First-principles data

| crystal | space group | system | method | average DOS within approximately ±0.4 eV of the Fermi level [states/eV per atom] |
|---|---|---|---|---|
| HfZrTiN3 | P3m1 | P substituting for N (next to 3 Ti and 3 Zr), 1 in 12 | DFT-PBE | 0.341 |